Computed values

Task: estimate the WC result for zinc-blende SiGe (space group F-43m).
Answer: atomic volume 21 Å³/atom

Task: estimate the TPSS result for SnCd5Se5Te (space group P3m1).
Answer: mean density of states in a window of roughly ±0.4 eV centred on EF 0.145 states/eV per atom

Task: estimate the DFT (r2SCAN) result for BaB2PbO6 (space group R-3) (+3% biaxial strain in the (10-10) plane).
Answer: ΔE vs. the undeformed cell 10.63 meV atom⁻¹ and average in-plane stress (tensile positive) 4.059 GPa

Q: What does HISS give for SnMnBa (space group P4/nmm)?
A: The calculated bandgap energy is 0.0 eV.

Task: estimate the MS2 result for Ba2Zn2GeSn (space group P-6m2).
Answer: mean density of states in a window of roughly ±0.2 eV centred on EF 0.290 states/eV per atom

Task: estimate the r²SCAN+rVV10 result for Pb3Sn5O12 (space group P1).
Answer: atomic volume 15 Å³/atom

Task: estimate the DFT-PBEsol result for Ag2Ba2PAs (space group Amm2).
Answer: highest phonon frequency at q = 0 for the cell used in the calculation 254.8 cm^-1

Q: What does DFT (r2SCAN) give for Fe2Y2CSi2 (space group C2/m) (at 3 GPa)?
A: The lattice parameter a is 10.46 angstrom, the length of lattice vector b is 3.893 angstrom, the lattice parameter c is 6.683 angstrom, the mass density is 5.668 g/cm^3, the mean nearest-neighbor separation is 2.130 angstrom and the minimum distance from Y to its nearest neighbors is 2.548 angstrom.

Task: estimate the PET-MAD-S 1.6 (machine-learned potential) result for VTiSi2C4 (space group Pm).
Answer: shear modulus (VRH average) 99.99 GPa, Hill-averaged Young's modulus 257.4 GPa, highest phonon frequency at q = 0 for the cell used in the calculation 796.7 cm^-1, ΔE_mix vs. Pmm2 TiSi3C4 and Pmm2 TiV3C4 56.12 meV atom⁻¹, Poisson's ratio (Voigt–Reuss–Hill average) 0.287 and polycrystalline longitudinal sound velocity 9.462 km s⁻¹

Task: estimate the optB88-vdW result for Ni2MgSb (space group Fm-3m) (remark: without LO-TO splitting).
Answer: top zone-centre optical mode 261 cm^-1

Task: estimate the DFT-PBEsol result for Ru2W2CN (space group I-4m2).
Answer: atomic volume 12 Å³/atom

Task: estimate the DFT-PBEsol result for Mn3Nb2Ti (space group P4/mmm) (+1% uniaxial strain along [100], other dimensions held).
Answer: mean density of states in a window of roughly ±0.2 eV centred on EF 0.718 states/eV per atom, spin polarisation of the electronic states near the Fermi level -13.33 %, largest atomic spin magnetic moment 0.170 μB, ΔE vs. the undeformed cell 1.669 meV atom⁻¹ and uniaxial stress (tension positive) 4.026 GPa